Computed values

According to r²SCAN, Zr4CSe5 [C2/m] has a reflectance (450 nm) of 36 %, a reflectance (550 nm) of 44 %, a reflectance (633 nm) of 38 % and a reflectance (650 nm) of 37 %.
At the r2SCAN+U level, the gallium uranium bromide GaUBr5 [C2/c] shows a sizes of spin moments (with spin-orbit coupling, U) of 1.82 μB and a net spin moment (with spin-orbit coupling) of 1.88 μB per formula unit.
According to r²SCAN, intermetallic Zr2Co2Al [P4/mbm] has a plasma frequency of 2.71 eV, a rms Fermi velocity of 2.32 ×10⁵ m/s, a resistivity times mean free path of 17.6 ×10⁻¹⁶ Ω m², a lowest plasma frequency of 2.45 eV, a highest plasma frequency of 3.16 eV and a resistivity times mean free path along best axis of 14.9 ×10⁻¹⁶ Ω m².
At the r²SCAN level, intermetallic Ag5Au6 [C2/m] shows a volume of 18.1 Å³/atom.
At the r2SCAN+rVV10 level, C8H8FNO2 [P21/c] shows an energy of formation of -0.39 eV/atom.
At the r²SCAN level, the tantalum sulfide Ta3S4 [C2/m] shows a states at Fermi level with spin-orbit coupling of 0.42 per eV per atom and a cohesive energy with spin-orbit coupling of 5.97 eV/atom.
According to r²SCAN, RbNi(CN)2Br [I4/mmm] has a quadrupole coupling size (Br) of 123 MHz and a highest NQR line (Br) of 61.3 MHz.
According to r2SCAN+rVV10, Ba(OH)2·3H2O [Pnma] has a field gradient Vzz (Ba) of -3.73 ×10²¹ V/m², a field gradient's asymmetry (Ba) of 0.89, a quadrupole coupling size (Ba) of 21.3 MHz and a highest NQR line (Ba) of 11.9 MHz.
At the r2SCAN+rVV10 level, the lead sulfide Pb6S5 [C2/m] shows a mean Bader charge (Pb) of 0.86 e and a mean Bader charge (S) of -1.04 e.
According to r2SCAN + SOC, Pt4SeS3 [P-4m2] has a valence spin splitting of 0.00 meV, a conduction spin splitting of 0.00 meV and a conduction spin splitting coefficient α of 0.10 eV Å.
According to r²SCAN, the hafnium tin silicide Hf4SnSi [P4/mcc] has an electrons per atom (filled shells, Si 3p) of 3.0 and a band centre from the Fermi level (filled shells, Si 3p) of -3.34 eV.
At the r2SCAN+rVV10 level, the bismuth indium sulfide Bi3In5S12 [Ia-3d] shows an energy of formation of -0.59 eV/atom.